Computed values

orthorhombic Y$_{4}$Cu$_{3}$Ag in Pmmm, no. 47; r2SCAN; resistivity times mean free path along worst axis: 13.4 ×10⁻¹⁶ Ω m²
SrWF6 in P-1; r2SCAN+U shifted to the HSE06 gap; refractive index at long wavelengths: 1.55; electronic permittivity: 2.39; refractive index at 589 nm: 1.56; birefringence at long wavelengths: 0.047; birefringence at 589 nm: 0.050; onset of direct absorption at 1 per μm: 3.51 eV
Cu4SnS4 in P21/c; r2SCAN; mean Bader charge (Cu): 0.50 e; mean Bader charge (Sn): 1.47 e; mean Bader charge (S): -0.87 e
C12H12Br2Cl2CuN2 in P-1; r2SCAN+rVV10; magnetisation: 0.032 T
cubic Cs$_{2}$BaOsO$_{6}$ in Fm$\bar{3}$m, no. 225; r2SCAN; gap slope with pressure: 7.9 meV/GPa; calculated gap slope with log volume: -0.55 eV; calculated least direct gap slope with log volume: -0.59 eV; hydrostatic bulk modulus: 69.9 GPa
CrRh4CuAl2 in P4/mmm; r2SCAN (remark: metallic, and in good metals electrons carry most of the heat); bulk over shear modulus: 2.20; longitudinal sound speed: 6.10 km/s; transverse sound speed: 3.24 km/s; mean sound speed: 3.62 km/s; Debye temperature: 457 K; minimum lattice thermal conductivity: 1.3 W/(m K)
Ca3MgAl in Pm-3m; r2SCAN; unscreened plasma energy of free electrons: 3.28 eV; lowest plasmon: 10.21 eV; plasmonic quality −ε1/ε2 at 633 nm: 0.75; sunlight absorbed by an opaque piece: 36 %; daylight through a 10 nm film: 46 %; mean interband ε2 from 800 to 2500 nm: 32
Sc2PtSb in Amm2; r2SCAN; mean Bader charge (Sc): 1.63 e; mean Bader charge (Pt): -1.92 e; mean Bader charge (Sb): -1.33 e